Simulation summary

orthorhombic SrCa2Br6 (Pbcn, #60) was studied in r2SCAN+rVV10, where its net magnetic moment μ equals 0.0 μB/atom.

EuPt5H4 (Cmmm) was studied in r2SCAN (remark: the magnetic order is undecided), where its net magnetic moment μ equals 0.7 μB/atom.

tetragonal Ra5SrO(O2)5 (P4/mmm, #123) was studied in r2SCAN+rVV10, where its net magnetic moment μ equals 0.0 μB/atom.

Within PBE, HfTiCu (Cmcm) is found to have a net magnetic moment μ of 0.0 μB/atom.

Within PBE, rhombohedral Na3Cr4O8 (R-3m, #166) is found to have a net magnetic moment μ of 0.0 μB/atom.

Within PBE, rhombohedral Zr5B6H4 (R-3m, #166) is found to have a net magnetic moment μ of 0.0 μB/atom.

Within r2SCAN, cubic Li2NiCuH6 (Fm-3m, #225) is found to have a net magnetic moment μ of 0.0 μB/atom.

tetragonal TlBi2O6 (P42/mnm, #136) was studied in r2SCAN, where its net magnetic moment μ equals 0.0 μB/atom.